Simulation summary

With r2SCAN meta-GGA, we obtain for a (11-20)-oriented surface of wurtzite Si0.5Ge0.5 (H-terminated 7.9 Å slab) a distance between the film's outermost nuclei other than H of 5.801 Å and a shortest distance between two atoms other than H of 2.382 Å.